First-principles data

Ti5Rh3 (space group Im-3m) was studied in HSE12, where its calculated E_gap equals 0.00 eV. Sc2GaN3 (space group P2_1/m) (on the lattice of Sc2InN3) was studied in AK13, where its calculated E_gap equals 1.57 eV. Within hybrid DFT (HSE06), Al2TeSe4 (space group I4/m) (-2% uniaxial strain along [110]) is found to have a calculated E_gap of 2.24 eV. Within DFT (r2SCAN), SnGe3C6 (space group I-4m2) is found to have a calculated E_gap of 0.00 eV. Within hybrid DFT (HSE06), Zr2RuPd (space group Fm-3m) is found to have a calculated E_gap of 0.00 eV. Within hybrid DFT (HSE06), BaCu2Al (space group R-3m) (+1.5% uniaxial strain along [0001]) is found to have a calculated E_gap of 0.00 eV. Within hybrid DFT (HSE06), Hf2Ti2Ru (space group R-3m) (on the lattice of Ti2Nb2Ru) is found to have a calculated E_gap of 0.00 eV. Within DFT (LDA), Pb2HgSSe2 (space group P3m1) is found to have a calculated E_gap of 0.45 eV.